Computed values

| Crystal | Case | Functional | Remark | FS energy vs. lone neutral passivated center and H2(g) [eV] |
|---|---|---|---|---|
| a Si dangling bond (backed by two Si and one O) near the interface of HfSiO4 on Si(001) | 0.7 Å into the Si from interface 1, the upper (001) face of Si against HfSiO4, total charge 0, reaction: Si-H + H′2 → Si-H′ + HH′ | HISS | one path at one site in one model; the products have a lower arrangement; the same calculation in HSE06 missed its lab check | 0.38 |
| Si DB with three C nearest neighbours near the interface of SiO2/4H-SiC, polar faces | 0.8 Å into the 4H-SiC from interface 1, the Si face, (0001), of 4H-SiC against SiO2, total charge 0, reaction: Si-H + H′2 → Si-H′ + HH′ | RPBE | one path at one site in one model; an end point may not be fully relaxed; the products have a lower arrangement; the same calculation in HSE06 missed its lab check | 0.41 |